DFT results

Crystal  Case  Functional  Remark  Result
HfCp2(NH)Cl adsorbed on Hf/N-terminated HfN(100)  -  optB88-vdW//rev-vdW-DF2  the same calculation in rev-vdW-DF2 missed its lab check  formation energy (reference states: Hf(s), CH$_{4}$(g), HCl(g), NH$_{3}$(g), H$_{2}$(g)) 4.70 eV
edge-site SiH$_{2}$-Si bond of a Si10 cluster model of H-terminated Si(100), oxidized in water by H$_{2}$O$_{2}$ + F⁻  1 mol dm⁻³ preassociated etchant, 3 further water molecules treated explicitly, oxidation in more than one elementary step  ωB97M-V/C-PCM//B3LYP-D4  this method missed its lab check  ΔG$_{RC}$ relative to isolated reactants (T = 25 °C) 32.7 kJ/mol; G(TS1) − ΣG(isolated reactants) at 25 °C (Si–O bond formation and 2 H transfers) 72.9 kJ/mol; Gibbs energy of the addition intermediate at 25 °C measured from the isolated reactants 62.7 kJ/mol; Gibbs free energy of TS2 (Si–O formation, Si–Si and O–O cleavage, H transfer) relative to the separated reactants at 25 °C 93.4 kJ/mol; ΔG of the product complex vs. separated reactants (25 °C) -456.0 kJ/mol